| Crystal | Space group | Theory | Result |
|---|---|---|---|
| HfNi2ZnSb2 | I-42d | r2SCAN | n(Hf 5d) per atom summed over filled states 3.2; DOS-weighted average of E − E$_F$ over occupied Hf 5d states -3.17 eV; n(Ni 3d) per atom summed over filled states 8.9; DOS-weighted average of E − E$_F$ over occupied Ni 3d states -2.70 eV; n(Zn 3d) per atom summed over filled states 10; DOS-weighted average of E − E$_F$ over occupied Zn 3d states -7.86 eV |
| HfZr$_2$Pt$_9$ | P4/mmm | r2SCAN | interband ε$_2$ averaged over 800–2500 nm 11 |
| LaIr$_2$Ge$_2$ | P4/nmm | r2SCAN | real part of the dielectric function at 633 nm 0.80; imaginary dielectric function ε$_2$(633 nm) 17 |
| Y$_3$NCl$_6$ | P$\bar{1}$ | r2SCAN | n(Y 4d) per atom summed over filled states 1.4; DOS-weighted average of E − E$_{VBM}$ over occupied Y 4d states -2.39 eV; n(N 2p) per atom summed over filled states 4.1; DOS-weighted average of E − E$_{VBM}$ over occupied N 2p states -0.57 eV; n(Cl 3p) per atom summed over filled states 5.4; DOS-weighted average of E − E$_{VBM}$ over occupied Cl 3p states -2.46 eV |
| SmRh$_2$Si$_2$ | I4/mmm | r2SCAN | minimum Rh–Si interatomic distance 2.39 Å; minimum Sm–Si interatomic distance 3.13 Å |
| Zr$_2$Ir | I4/mcm | r2SCAN | n(Zr 4d) per atom summed over filled states 3.0; DOS-weighted average of E − E$_F$ over occupied Zr 4d states -2.06 eV; n(Ir 5d) per atom summed over filled states 7.9; DOS-weighted average of E − E$_F$ over occupied Ir 5d states -3.46 eV |
| La$_2$Pd$_4$AgAl$_3$ | P$\bar{4}$m2 | r2SCAN | calculated bandgap energy 0.0 eV |
| HfZr5Si4 | P4/m | r2SCAN | principal EFG component V$_{zz}$ at the Hf site 3.26 ×10²¹ V/m²; asymmetry parameter of the electric field gradient at Hf 0.00; magnitude of the Hf quadrupole coupling constant 266 MHz; highest Hf NQR frequency 57.0 MHz; principal EFG component V$_{zz}$ at the Si site 1.98 ×10²¹ V/m²; asymmetry parameter of the electric field gradient at Si 0.35 |
| Tl$_3$Ag(SeO$_4$)$_2$ | P$\bar{3}$m1 | r2SCAN | E$_{form}$ -0.8 eV atom⁻¹ |
| CaNi6Al12 | R-3m | r2SCAN | ħω_p 1.66 eV; root mean square (RMS) electron velocity on the Fermi surface 3.56 ×10⁵ m/s; ρ·λ 69.7 ×10⁻¹⁶ Ω m²; ħω_p,min 1.56 eV; plasma frequency along the direction where it is highest 1.86 eV; figure of merit ρλ along the optimal transport axis 52.7 ×10⁻¹⁶ Ω m² |
| LaPt$_2$GaAl | I$\bar{4}$m2 | r2SCAN | calculated bandgap energy 0.0 eV |
| C$_{10}$H$_{16}$Cl$_2$N$_4$ | C2/c | r2SCAN+rVV10 shifted to the HSE06 gap | lowest photon energy with direct absorption coefficient α$_{dir}$ ≥ 1 μm⁻¹ 5.70 eV; calculated offset of the absorption onset above the band gap 0.07 eV; lowest photon energy with direct absorption coefficient α$_{dir}$ ≥ 10 μm⁻¹ 5.79 eV; absorption coefficient at 589 nm from direct transitions 0.00 per μm; η$_{max}$ of an ideal 0.5 μm thick solar cell (direct transitions only) 0.0 % |